First-principles data

Crystal & Symmetry & System & Method & Remark & Result \\
\hline
β-Si$_3$N$_4$(0001) with surface densities of 6.0 nm⁻² for NH$_2$ and 6.0 nm⁻² for NH & - & band of the symmetric N-H stretch of hydrogen-bonded NH2 bonded to Si (the higher in wavenumber of 2 such; 2 modes per cell) at the reacting site after the step N-MoF5* + N2H4 → N-MoF4(NHNH2)* + HF (earlier: MoF6 binds at N-H and loses F as HF; one surface proton had also moved), in-plane cell area of 1.5 nm² & PBEsol & the product may have lower forms & mean length of the stretching bonds 1.023 Å \\
O-vacancy defect in a-In-Ga-Zn-O of metal composition In:Ga:Zn = 1:3:2 (atomic) & - & mean over samples & r²SCAN & a learned potential made the glass; not checked against measurements; the RPA puts such levels lower in energy & transition level below conduction band (+2/0, between each charge's most stable site) -0.12 eV \\
the reaction Ti(cyclo[CCHCHCHCH])* → Ti* + cyclo[CCHCHCHCH]* on Si-terminated C49-TiSi2(021) (axes a < c < b) & - & - & harmonic transition-state theory on r2SCAN+rVV10//rev-vdW-DF2 & the same calculation in rev-vdW-DF2 missed its lab check on barriers & log10 of the forward rate constant in s⁻¹ (200 °C) -11.9; log10 of the forward rate constant in s⁻¹ (300 °C) -7.4; log10 of the forward rate constant in s⁻¹ (400 °C) -4.3; log10 of the backward rate constant in s⁻¹ (300 °C, per site at unit coverages) 4.5 \\
non-crystalline In–Ga–Zn oxide with [In]:[Ga]:[Zn] = 5:1:6 & - & Zn atom (neighbours O at 1.97, 1.98 and 2.12 Å; H at 1.60 Å; nearest metal Zn at 2.59 Å; 1.6 Å from the defect) at interstitial H (charge -1; as H on metal; nearest metals Zn at 1.6 Å, Zn at 1.7 Å, In at 2.7 Å, In at 3.4 Å and Ga at 3.6 Å) & LAK on r2SCAN geometries & such values missed their lab check; a learned potential made the glass; usually not the lowest form at this charge; includes a lasting rearrangement of the glass & quadrupole coupling C_Q of ⁶⁷Zn 29.9 MHz; field-gradient asymmetry η 0.57 \\
gas-phase reaction Nb(CH3O)5 → Nb(CH3O)4 + CH3O & - & - & a collision-limit estimate on CCSD(T)//PBE0-D3(BJ) with Lindemann falloff & not checked against measurements & log10 of an upper bound on the rate constant in s⁻¹ (300 °C, in 100 Pa of N2) -15.9 \\
LaF$_3$ (bulk) & P-3c1 & etch reaction LaF3(s) + 2 HBr(g) → LaFBr2(g) + 2 HF(g) & HSE06-D3(BJ)//r2SCAN+rVV10 & only r2SCAN+rVV10 has a lab check's verdict & overall reaction energy per atom removed 4.17 eV \\
tungsten atom in place of scandium at the Σ5 [001](310) symmetric tilt grain boundary in L12 Al$_3$Sc & - & Sc-site substitution, d = 0.4 Å from the GB plane, GB area per solute 1.06 nm² & r²SCAN & not checked against measurements & segregation energy from a substitutional site in bulk Al3Sc (negative if bound) -0.07 eV \\
half-Heusler MgCuSn & - & - & r2SCAN + spin-orbit coupling + Boltzmann transport & the same calculation in r2SCAN missed its lab check & electron mean free path at 295 K, as ρλ over the phonon-limited resistivity 18.0 nm; current-weighted electron mean free path at 295 K 18.8 nm \\
SiOₓ glass (x = 1.75, simulated as Si$_{40}$O$_{70}$) & - & one Ar atom, energetically preferred site in one glass model, centered 3.25 Å from the nearest atom of the unperturbed network, closest approach Ar–O at 3.28 Å, guest at rest & r2SCAN+rVV10 & the glass is a bond-switching model & harmonic wavenumber of the guest with the glass held still (highest mode) 80 cm-1; harmonic wavenumber of the guest with the glass held still (2nd highest mode) 50 cm-1; harmonic wavenumber of the guest with the glass held still (3rd highest mode) 30 cm-1 \\
chain-breaking step C6* → 2 CCC* on the Al-terminated Al$_3$Ta(110) slab & - & chain-C6: a chain of bare carbon atoms & RPBE//rev-vdW-DF2 & not checked against measurements & reaction energy (each species adsorbed separately) -2.26 eV \\
anatase cell of 8 TiO$_2$ units with strontium replacing 1 of the titanium atoms and 2 H in the interstices & - & relaxed to zero stress, lowest-energy configuration sampled, SG P2, axes as in ideal anatase, a ≤ b & PBEsol & the same calculation in PBEsol on the r2SCAN+rVV10 structure missed its lab check & optical permittivity along a 5.83; optical permittivity along b 5.83; optical permittivity along c 5.35 \\
zinc-blende AlAs & F-43m & interstitial O, charge -2, no free-carrier scattering, 1e20 defects/cm³ & r2SCAN + T-matrix and Boltzmann transport & this method missed its lab check on dopants that give free carriers; the defect's scattering is probably a little low & lattice thermal conductivity at 200 K 46.0 W/(m K); lattice thermal conductivity at 400 K 27.5 W/(m K); lattice thermal conductivity at 600 K 20.4 W/(m K) \\
defect pyrochlore phase of AgTaO$_3$ & - & stress σ = 0 & LDA & not checked against measurements; the defect-pyrochlore cell's phonons weren't tested & energy relative to the perovskite phase 431.7 meV per formula unit \\
amorphous In-Ga-Zn oxide (In:Ga:Zn = 2:1:1) & - & O atom (bonded to 2 In, 1 Ga and 1 Zn; 3.34 Å from the defect) at an O vacancy holding one H (charge +1; as H on metal; the missing O was bonded to 2 Ga and 1 Zn; nearest metals Ga at 1.9 Å, Zn at 1.9 Å, Ga at 2.4 Å, Ga at 2.4 Å and Ga at 3.4 Å) & LAK on r2SCAN geometries & such values missed their lab check; a learned potential made the glass & quadrupole coupling C_Q of ¹⁷O 2.38 MHz \\
cyclo[CH(SiI$_3$)CHCHCHCH] adsorbed on the Ni-terminated (100) surface of δ-Ni$_2$Si (lattice axes b < a < c) & - & - & rev-vdW-DF2 & - & shortest bond from adsorbate I to surface Ni 2.62 Å; shortest bond from adsorbate C to surface Ni 2.08 Å; longest I-Si bond length within the adsorbate 2.57 Å; Si-C bond length within the adsorbate 1.89 Å; longest C-C bond length within the adsorbate 1.52 Å \\
amorphous C$_{96}$H$_{54}$ (a-C:H, [H] = 36 at.%) & - & reaction C=C + HF → C(F)-CH of one molecule with one C=C bond, at one 1.35 Å bond picked for a low transition state, with the attacked C bonded to 3 C, and the double bond's other C to 3 C at angles of 109° and 115° to the bond & rev-vdW-DF2 on r2SCAN+rVV10 geometries & not checked against measurements; the glass is a bond-switching model & energy of the molecule beside the bond before it reacts (relative to the free gas and the empty glass) -0.34 eV \\
low quartz (SiO$_2$) & - & O vacancy defect adjacent to a Ge-on-Si substitution, charge 0, atom: Ge with 3 O at 1.77 to 1.78 Å and 1 Si at 2.45 Å, part of the defect & r2SCAN ΔSCF & such values missed their lab check & core-level Ge 2p binding-energy shift (relative to Ge on Si's site at charge 0) -0.74 eV; initial-state part of the Ge 2p shift (relative to Ge on Si's site at charge 0) -0.36 eV; final-state (screening) part of the Ge 2p shift (relative to Ge on Si's site at charge 0) -0.38 eV \\
otherwise H-covered Si(110) & - & reaction Si2H5* + H* → SiH2* + SiH4(g) (elimination from an adsorbed fragment; the group's SiH3 leaves with the other site's H, and its Si atom bonds to that site) at two bonded surface atoms (Si-Si2H5 and Si-H), 1.25 nm² cell & HSE06-D3(BJ)//r2SCAN+rVV10 & its k-points omit Γ, so the gap may be too wide & calculated gap of the thin slab with its surface states (before the step) 2.49 eV; highest occupied level of the slab (before the step, relative to vacuum) -5.55 eV; lowest unoccupied level of the slab (before the step, relative to vacuum) -3.06 eV; calculated gap of the thin slab with its surface states (at the transition state) 1.73 eV; calculated gap of the thin slab with its surface states (after the step, with any gaseous product gone) 2.34 eV; highest occupied level of the slab (after the step, with any gaseous product gone, relative to vacuum) -5.32 eV \\
polar Pca2₁ phase of HfO$_2$ with 6.25 cat.% Si & - & (111) film, 0% biaxial strain, one Hf$_{30}$Si$_2$O$_{64}$ SQS, lowest-barrier unconstrained switching path found, 32 f.u. & r2SCAN+rVV10 & - & volume per cation site (at the transition state) 33.22 Å³; calculated band gap (at the transition state) 4.80 eV \\
graphite(0001) & - & one impact of a neutral 66 eV Ar atom, incident along the normal, on a line that passes 0.70 Å from C at the top and 0.72 Å from C at the top, slab at 0 K, depths below the host's highest atom, negative above it & r2SCAN molecular dynamics & one trajectory, not a mean & kinetic energy of the slab (at 23.8 fs) 25.82 eV; kinetic energy of the slab (at 31.4 fs) 19.08 eV; kinetic energy of the slab (at 135.1 fs) 24.82 eV; kinetic energy of the slab (at 305.7 fs) 24.66 eV; kinetic energy of the slab (at 476.9 fs) 25.46 eV; kinetic energy of the slab (at 681.1 fs) 26.70 eV \\
low-density a-InGaZnO$_4$ (ρ = 5.53 g/cm³) & - & O atom (bonded to 2 Ga and 1 Zn; 2.64 Å from the defect) at an O vacancy holding two H (charge +2; as one H on metal and a hydroxyl; the missing O was bonded to 1 In, 1 Ga and 1 Zn; nearest metals Zn at 1.9 Å, In at 2.1 Å, Ga at 2.7 Å, Zn at 3.4 Å and Zn at 3.4 Å) & r²SCAN & not checked against measurements; a learned potential made the glass; without the cell's charged background, about 0.2 eV higher per unit of positive charge; with the core hole its sign may differ & initial-state O 1s binding-energy shift (relative to its element's mean in the defect-free film) 0.87 eV; initial-state O 1s binding-energy shift (relative to the same atom without the defect) 0.34 eV \\
isolated Cs⁰–Re⁰ atom pair & - & lowest state identified, atoms colliding head-on, vs. initial relative kinetic energy & scalar-relativistic MP2 & not checked against measurements; lacks spin-orbit coupling, which matters here & distance of closest approach (at 30 eV) 1.577 Å; distance of closest approach (at 100 eV) 1.284 Å \\
gaseous YEtCl2 & - & name: dichloro(ethyl)yttrium & ωB97M-V//ωB97X-D3(BJ) & - & Y 5s share of the extra electron's orbital in the rearranged anion 43 %; Y 4d share of the extra electron's orbital in the rearranged anion 29 %; share of the extra electron's orbital in the rearranged anion that lies outside the free atoms' occupied shells 23 %; root-mean-square radius of the extra electron's orbital in the rearranged anion 2.3 Å \\
YHg$_3$ & P6$_3$/mmc, No. 194 & relaxed using the r2SCAN functional & r2SCAN + spin-orbit coupling + Boltzmann transport with a constant mean free path & the same calculation in r2SCAN missed its lab check; the mean Hall coefficient's sign depends on the scattering that is assumed & apparent carrier density from the size of the mean Hall coefficient at 295 K 12.1 ×10²² cm⁻³; Hall mobility at 295 K per nm of mean free path 0.361 cm²/(V s) \\
(010)-oriented monoclinic HfO$_2$ between two (001)-oriented TiN electrodes with O added at an areal density of 7.5 nm⁻² & - & Hf atom (bonded to 7 O at 2.01 to 2.23 Å; 3.4 Å from the defect's centre; 3.7 Å into the monoclinic HfO2(010) from the electrode's outer plane) at La on Hf's site (3.0 Å into the monoclinic HfO2(010) from the electrode's outer plane) in a stack & PBEsol ΔSCF on r2SCAN geometries & atoms' shifts narrowly missed their lab check; one small model of the interface; includes a wider rearrangement of the stack; the shift's zero is unsure by a few tenths of an eV; the frozen core made Hf's shifts 21% too large in test molecules & core-level Hf 4f binding-energy shift (relative to the mean line 3 to 5.5 Å from the metal in the monoclinic HfO2(010) without the defect) -0.80 eV; initial-state part of the Hf 4f shift (relative to the mean line 3 to 5.5 Å from the metal in the monoclinic HfO2(010) without the defect) -0.86 eV; final-state (screening) part of the Hf 4f shift (relative to the mean line 3 to 5.5 Å from the metal in the monoclinic HfO2(010) without the defect) 0.06 eV \\
HfSiO$_4$ & I4$_1$/amd, No. 141 & O vacancy defect adjacent to a N-on-O substitution, charge 0, spin 1/2, about Cs symmetry, nucleus: O with 1 Si at 1.64 Å and 2 Hf at 2.11 to 2.24 Å, 1.64 Å from the atom with the most spin, mean of 2 alike & PBEsol on HSE06 geometries & this charge is never the stable one & isotropic ¹⁷O hyperfine coupling a -21.9 MHz; axial ¹⁷O hyperfine coupling b (A∥ = a + 2b) -6.54 MHz; quadrupole coupling eQVzz/h of ¹⁷O -2.63 MHz; net spin on the atom (in its Voronoi cell) 0.043 electrons \\
non-crystalline In–Ga–Zn oxide with [In]:[Ga]:[Zn] = 1:4:1 & - & O atom (bonded to 1 In and 3 Ga; 2.97 Å from the defect) at an O vacancy holding one H (charge +1; as H on metal; the missing O was bonded to 1 In and 2 Ga; nearest metals Ga at 1.9 Å, In at 2.5 Å, Ga at 2.9 Å, Ga at 2.9 Å and Ga at 3.3 Å) & LAK on r2SCAN geometries & such values missed their lab check; a learned potential made the glass; the sign means little, as η is near 1 & quadrupole coupling C_Q of ¹⁷O 2.04 MHz \\
wurtzite AlN & P63mc & Ga on Al's site next to a vacancy of N, in its lowest form at each charge & r²SCAN & not checked against measurements & lowest principal value of the elastic dipole (positive if it expands the crystal) (charge 0) -1.5 eV; middle principal value of the elastic dipole (positive if it expands the crystal) (charge 0) -0.4 eV; highest principal value of the elastic dipole (positive if it expands the crystal) (charge 0) 5.6 eV \\
Si–C bond cleavage in the SiC or SiCO cluster model SiF$_3$-CH$_2$SiH$_3$ by HF in aqueous solution & - & 3 extra explicit H2O, [etchant] = 1 M, associative pathway & LC-ωPBE-D3(BJ)/SMD//B3LYP-D4 & this method missed its lab check; the change with temperature is unreliable & log10 of the Eyring rate per bond in s⁻¹ (80 °C, 1 mol/L of etchant) -9.5 \\
W & Im$\bar{3}$m, No. 229 & freestanding 1.83 nm (111) film, number of atomic layers N = 20 & r²SCAN & - & relaxed interlayer spacing (layers 1 and 2 from the top) 0.722 Å; relaxed interlayer spacing (layers 2 and 3 from the top) 0.703 Å; relaxed interlayer spacing (layers 3 and 4 from the top) 1.063 Å \\
MgO & Fm-3m & Cu on Mg's site, charge -1 & PBEsol & - & distance from Cu to O (the 6 nearest O) 2.21 Å; stretching force constant between Cu and O (the 6 nearest O) 1.0 eV/Å² \\
gas-phase dissociative ionization e⁻ + GeMe3Cl → GeMe2Cl + CH3⁺ + 2 e⁻ & - & - & r2SCAN-D4//ωB97X-D3(BJ) & not checked against measurements & thermochemical threshold energy at 0 K 13.28 eV \\